DFT results

Compound; Space group; Case; Method; Remark; Result; observed
B1 Ga1 In2 P4; Pmm2; -; DFT (r2SCAN); -; theoretical minimum direct band gap 0.947 eV; -
Br6 K1 Pb2 Tl1; R3; -; SOGGA; -; bulk modulus B 20 GPa; -
Zn3HgW2O8; P1; -1.2% uniaxial strain along [001]; DFT-PBEsol; -; V/N 13.7 Å^3/atom; -
He; Pm-3n; -; DFT (LDA); -; V/N 10.7 Å^3/atom; -
Si5 Sn1; Cmc2_1; -; hybrid DFT (HSE06); -; theoretical minimum direct band gap 0.901 eV; -
La1 Ni1 O3; Imma; +2.25% [010]/[001] shear strain; PET-MAD-S 1.6 (machine-learned potential); -; "strain energy per atom 1.620 meV per atom; shear stress σ_s 2.036 GPa"; -
NaMgBN2; I-4m2; -; DD-RSH-CAM; -; theoretical VBM–CBM gap 4.53 eV; -
As1 Bi4 Ga3 In2; Imm2; -; DFT-PBEsol; -; "density of electronic states g(E) within roughly 0.2 eV on either side of the Fermi level 0.126 states/eV per atom; VRH shear modulus G 17.68 GPa; Young's modulus (Voigt–Reuss–Hill average) 46.57 GPa; isotropic Poisson ratio (VRH) 0.317; polycrystalline longitudinal sound velocity 3.076 km s⁻¹; polycrystalline transverse sound velocity 1.592 km s⁻¹"; -
Gd1 In1 Tm1; P6_3/mmc; -; DFT (LDA); -; "density of electronic states g(E) within roughly 0.4 eV on either side of the Fermi level 4.080 states/eV per atom; spin polarisation near the Fermi level -84.77 %; largest on-site spin moment 6.905 Bohr magnetons"; -
Ge1 Mg2 O6 Sn1; R3; -; DFT-PBEsol; -; electron effective mass 0.31 m_0; -
Ba3 Lu2 O7; I4/mmm; (110)-plane biaxial strain: -1%; DFT (r2SCAN); without LO-TO splitting; highest Γ-point phonon frequency 557 1/cm; -
NaH3N3C3O3Cl; R3m; (0001)-plane biaxial strain: -1.5%; DFT (r2SCAN); -; ε_⊥ (normal to the (0001) plane) 1.643 %; -
Ag4 La3 Lu1 O4; I4mm; -; AM05; -; theoretical VBM–CBM gap 0.00 eV; -
chalcopyrite CuAlTe2; -; (001)-plane biaxial strain: -1.6%; DFT-PBEsol; without LO-TO splitting; highest Γ-point phonon frequency 324 1/cm; -
Sc2InAlN4; R-3m; -; optB86b-vdW; -; electron effective mass 0.54 m_0; -
ε-Fe; -; -; DFT (r2SCAN); -; "lattice parameter a 2.434 angstrom; c-axis lattice parameter 3.845 angstrom; ρ 9.402 g/cc; average nearest-neighbor distance 2.381 angstrom; smallest first-neighbour distance of iron 2.381 angstrom; first-shell Fe bond distance (max.) 2.434 angstrom"; Fe (α, Im-3m): density 7.87 g/cm³